Simulation summary

Compound & Space group & Method & Result \\
\hline
Co2Ni9As & P4/mmm, no. 123 & GGA-PBEsol & theoretical density 9.386 g cm⁻³; nearest-neighbor distance averaged over all atoms 2.449 Å; cell length a 3.487 Å; c-axis length 10.49 Å; average Co-site bond length (12 nearest neighbors) 2.454 Å \\
TaMoRuNi5 & Pmm2, no. 25 & SevenNet-0 (machine-learned potential) & lowest zone-center optical phonon frequency (negative if imaginary) 84.28 cm^-1 \\